First-principles data

monoclinic Ge₃HfO₈ in No. 10 by DFT-LDA → volume 10.0 Å³/atom